Calculated properties

TaN/GaN(0001) Schottky junction / r²SCAN with HSE06 band edges (remark: this method failed its lab check) / n-type SBH 0.62 eV / p-type SBH 2.54 eV [measured: TaN on GaN: Schottky barrier for electrons 0.68 eV]
MgCu2-type ScNi2(111)/hexagonal BN(0001) contact / r²SCAN+rVV10 with HSE06 band edges (remark: this method failed a lab check: a barrier's change between two metals on one substrate) / n-type SBH 2.40 eV / p-type SBH 3.11 eV
cubic YB12(100)/triclinic HfZrO4(001) [baddeleyite (001)] contact / r²SCAN+rVV10 with HSE06 band edges (remark: this method failed a lab check: a barrier's change between two metals on one substrate) / n-type SBH 0.95 eV / p-type SBH 4.42 eV
Nb4N5/Si(110) Schottky junction / r²SCAN with HSE06 band edges (remark: this method failed its lab check) / n-type SBH 0.29 eV / p-type SBH 0.83 eV
P-3m1 Ta2C(0001) on P-6m2 GaSe(0001) / r²SCAN+rVV10 with HSE06 band edges (remark: this method failed a lab check: a barrier's change between two metals on one substrate) / n-type SBH 1.44 eV / p-type SBH 0.34 eV
Pnnm CrB4(001) on C2/c Ta2O5(100) / r²SCAN+rVV10 with HSE06 band edges (remark: this method failed a lab check: a barrier's change between two metals on one substrate) / n-type SBH 0.74 eV / p-type SBH 3.94 eV
3C-Ag(100)/rhombohedral CdCN2(01-12) contact / r²SCAN+rVV10 with HSE06 band edges (remark: this method failed a lab check: a barrier's change between two metals on one substrate) / n-type SBH 1.99 eV / p-type SBH 1.61 eV
TiAl/Si(110) Schottky junction / r²SCAN with HSE06 band edges (remark: this method failed its lab check) / n-type SBH 0.28 eV / p-type SBH 0.84 eV
NbN(100)/monolayer HfS2 junction / r²SCAN+rVV10 with HSE06 band edges (remark: this method failed a lab check: a barrier's change between two contacts, against spectra) / n-type SBH 0.251 eV / p-type SBH 1.802 eV
Pt3Sn/4H-SiC(000-1) Schottky junction / r²SCAN with HSE06 band edges (remark: this method failed its lab check) / n-type SBH 0.92 eV / p-type SBH 2.22 eV
Pm-3m YB6(111) on R-3 MgPSe3(0001) / r²SCAN+rVV10 with HSE06 band edges (remark: this method failed a lab check: a barrier's change between two metals on one substrate) / n-type SBH 0.46 eV / p-type SBH 2.54 eV
VN/H-terminated diamond(100) Schottky junction / r²SCAN with HSE06 band edges (remark: this method failed its lab check) / n-type SBH 4.97 eV / p-type SBH 0.33 eV
Fm-3m Au(110) on Pnma MoO3(100) / r²SCAN+rVV10 with HSE06 band edges (remark: this method failed a lab check: a barrier's change between two metals on one substrate) / n-type SBH 0.28 eV / p-type SBH 2.93 eV
cubic YIr2(110)/chalcopyrite-type ZnSnSb2(110) contact / r²SCAN+rVV10 with HSE06 band edges (remark: this method failed a lab check: a barrier's change between two metals on one substrate) / n-type SBH 0.18 eV / p-type SBH 0.18 eV
tetragonal MnGa(110)/tetragonal LaOF(101) contact / r²SCAN+rVV10 with HSE06 band edges (remark: this method failed a lab check: a barrier's change between two metals on one substrate) / n-type SBH 3.02 eV / p-type SBH 3.38 eV
4H-SiC/Zr0.9Ba0.1O1.9 interface / r²SCAN with hybrid band edges (remark: a learned potential made the glass; this method failed a lab check: barrier for electrons) / conduction-band offset ΔE_c (Zr0.9Ba0.1O1.9 relative to 4H-SiC) 0.45 eV